First-principles data

HSE06 hybrid DFT predicts that CrPbSeO₆ in C2, monoclinic has a computed least direct gap of 2.02 eV and a computed band gap with spin-orbit coupling of 1.94 eV.
HSE06 hybrid DFT gives NiMn2O4 in Fdd2 a computed least direct gap of 2.95 eV.
HSE06 hybrid DFT gives NaY(BH4)4 in Cmcm a computed least direct gap of 7.05 eV and a computed band gap with spin-orbit coupling of 7.05 eV.
HSE06 hybrid DFT gives CsRbVS3 in C2/m a computed least direct gap of 2.15 eV and a computed band gap with spin-orbit coupling of 2.02 eV.
HSE06 hybrid DFT gives Sn₂Zn₂Sb₃As in C2, monoclinic a computed least direct gap of 0.47 eV, a computed band gap with spin-orbit coupling of 0.28 eV and a computed least direct gap with spin-orbit coupling of 0.28 eV.
HSE06 hybrid DFT predicts that Gd₆BCl₁₂ in R3̄, rhombohedral has a computed least direct gap of 0.59 eV.
HSE06 hybrid DFT gives Rb2CdZn2O4 in C2/m a computed least direct gap of 2.62 eV and a computed band gap with spin-orbit coupling of 2.58 eV.
HSE06 hybrid DFT gives C17H13FO2 in P-1 a computed least direct gap of 3.38 eV and a computed band gap with spin-orbit coupling of 3.35 eV.
HSE06 hybrid DFT gives CaSF in Cmce, orthorhombic a computed least direct gap of 3.26 eV and a computed band gap with spin-orbit coupling of 2.42 eV.
HSE06 hybrid DFT predicts that C₁₆H₁₄N₈S₂ in P2₁/c, monoclinic has a computed least direct gap of 4.51 eV and a computed band gap with spin-orbit coupling of 4.46 eV.
GW (G0W0@r2SCAN) predicts that VF₄ (vanadium tetrafluoride) in P2₁/c, monoclinic has a computed least direct gap of 4.02 eV, a computed band gap with spin-orbit coupling of 3.96 eV, a quasiparticle weight at valence top of 0.72 and a quasiparticle weight at conduction bottom of 0.72.
r2SCAN+rVV10 predicts that C₁₀H₁₆Cl₂Si₂ in P2₁/c, monoclinic has a computed least direct gap of 4.55 eV.